First-principles data

r2SCAN-D4//ωB97X-D3(BJ) run on gaseous GaH2I, name: dihydridoiodogallium (remark: not checked against measurements; probably a little low, as the bonds to iodine come out too short) finished: electron affinity (vertical) = 0.54 eV, E(neutral) − E(anion) at the anion's equilibrium geometry = 1.94 eV
PBE0-D3(BJ)//ωB97X-D3(BJ) run on gaseous SiBr4, name: silicon tetrabromide (remark: not checked against measurements) finished: electron affinity (vertical) = 0.23 eV, adiabatic electron affinity = 1.30 eV, E(neutral) − E(anion) at the anion's equilibrium geometry = 2.94 eV
CCSD(T)//ωB97X-D3(BJ) run on gaseous CrO2Cl(NH2), name: amidochlorodioxochromium (remark: not checked against measurements; a large triples correction) finished: electron affinity (vertical) = 1.82 eV, adiabatic electron affinity = 2.62 eV, E(neutral) − E(anion) at the anion's equilibrium geometry = 3.41 eV
r2SCAN-D4//ωB97X-D3(BJ) run on gaseous FeI2(CO)2, name: dicarbonyldiiodoiron (remark: not checked against measurements; a ground state's spin is unsure; probably a little low, as the bonds to iodine come out too short) finished: electron affinity (vertical) = 2.48 eV
B2GP-PLYP-D3(BJ)//ωB97X-D3(BJ) run on gaseous Mo(dmae), name: (2-dimethylaminoethoxo)molybdenum (remark: not checked against measurements; spin-contaminated) finished: electron affinity (vertical) = 0.12 eV
r2SCAN-D4//ωB97X-D3(BJ) run on gaseous TaO, name: tantalum monoxide (remark: not checked against measurements; includes a large, rough spin-orbit shift) finished: electron affinity (vertical) = 0.83 eV, adiabatic electron affinity = 0.87 eV, E(neutral) − E(anion) at the anion's equilibrium geometry = 0.93 eV